gas-phase ion-pair formation e⁻ + Zr(OMe)4(OH2) → Zr(OMe)4⁻ + H2O⁺ + e⁻ / PBE0-D3(BJ)//ωB97X-D3(BJ) (remark: not checked against measurements) / E$_{th}$ (thermochemical, 0 K) 13.24 eV
Si in place of Hf at the 180° domain wall on (110) in polar orthorhombic (Pca21) Hf0.5Zr0.5O2, with the tetragonal pattern reversed and the polar layers in register, cations ordered in planes that alternate along c, charge 0, defect at (0, 0, 0) of the non-polar parent's cell, one defect per 74 Å² of wall / LDA on r2SCAN+rVV10 geometries (remark: not checked against measurements; the wall is held partway through a step, so it depends on the defects' spacing) / E$_{bind}$ (defect–wall, positive when attractive) 0.359 eV
clean Ge(100)-p(2×2) surface with asymmetric dimers, N atom (bonded to 2 C and Si, and to Ge of the surface) of intact adsorbed SiMe3(NMe2), coverage 0.78 per nm² / PBEsol ΔSCF on r2SCAN+rVV10 geometries (remark: its lab check passed, but had no case like this) / N 1s BE (vs. E$_{vac}$ of the adsorbate-free surface, one-point calibration to experiment) 404.67 eV
MgO (Fm-3m), P migration by the interstitial mechanism, path: the lowest for long-range travel, charge +3 / r²SCAN (remark: a rival form or path lies close; not checked against measurements) / lowest principal value of the elastic dipole difference, saddle point minus orientation-averaged ground state (positive = expansive) -5.6 eV / intermediate principal value of the saddle-point elastic dipole tensor relative to the orientation-averaged ground state (positive = expansive) 2.7 eV / maximum eigenvalue of the elastic dipole difference P$_{saddle}$ − ⟨P$_{gs}$⟩, with ⟨ ⟩ the average over orientations (positive = expansive) 15.5 eV
gas-phase reaction GaF3 + NH3 → GaF2(NH2) + HF / PBE0-D3(BJ) (remark: not checked against measurements) / reaction enthalpy at 298 K 16.3 kJ mol⁻¹ / entropy change of the reaction at 298 K and 1 bar 3 J/(mol K)
β-MoSi$_{2}$ (P6$_{2}$22), boron substitutional on silicon (BSi), with the pure elements as reservoirs / rev-vdW-DF2 with HSE06 band edges (remark: an unsure finite-size correction; not checked against measurements) / formation energy with the Fermi level at midgap 0.78 eV / favored charge state for the Fermi level at the gap center -1 e
amorphous ternary oxide containing gallium and zinc in a mole ratio of 1 to 2, Zn atom (bonded to 4 O at 1.89 to 2.14 Å), defect-free, quenched sample 1 / HSE06 on r2SCAN geometries (remark: such values missed their lab check; a learned potential made the glass) / ⁶⁷Zn NQCC (C_Q) 26.3 MHz
bare Pt(111), reaction Ru(tmm)(CO)3 → C7H5O3Ru* + H* (by C-H scission; Ru(tmm)(CO)3 = tricarbonyl(trimethylenemethane)ruthenium), 1.07 nm² cell, gas at 10 Pa / transition-state theory on r2SCAN+rVV10 (remark: this method missed its lab check on sticking probabilities; its electronic state is in doubt; the adsorbed molecule has a nearly broken bond; with estimated vibrations) / activation energy for reaction out of the adsorbed state from the Arrhenius equation at 250 °C 0.87 eV / lg(A/s⁻¹) for the forward reaction of the adsorbed reactant, T = 250 °C 13.4 / log10 of the forward rate constant from the adsorbed state (s⁻¹) at 250 °C 5.0
CCHCHCCCH2CC adsorbed on Ir(211) / rev-vdW-DF2 (remark: this method missed its lab check) / ΔE$_{f}$ [CH$_{4}$(g)/H$_{2}$(g) reference] 8.01 eV
Cu (Fm-3m), solute Mn on the (100) surface, unreconstructed, with the step along [011], on the vicinal (9 -1 1) surface with terraces 11.4 Å wide, one Mn per 7.6 Å of step, with Mn in place of a top-layer Cu atom in the terrace's middle / RPBE on rescaled PBEsol geometries / Mn magnetic moment 4.1 μB
gaseous CF2CFCCF2 / ωB97M-V//ωB97X-D3(BJ) (remark: not checked against measurements) / adiabatic ionization energy (AIE) 8.30 eV
H-passivated InN(0001), except at the reaction site, reaction GaH(g) + NH2* → NH(GaH2)* (insertion in a surface bond) at a surface In atom, H on three top atoms in four, a neighbouring In bears H, 1.30 nm² cell / transition-state theory on rev-vdW-DF2//r2SCAN+rVV10 (remark: not checked against measurements; a lower path may exist; the surface rearranged as it relaxed) / log k (base 10, s⁻¹) referenced to the adsorbed state, T = 400 °C -4.3 / log k (base 10, s⁻¹) referenced to the adsorbed state, T = 550 °C -1.1 / log k (base 10, s⁻¹) referenced to the adsorbed state, T = 700 °C 1.2